r²SCAN run on cubic hafnium dinitride (Pa-3, #205) finished: K_0 = 249 GPa
r2SCAN+rVV10 run on MnHf3Se7 (C2/m) finished: K_0 = 42 GPa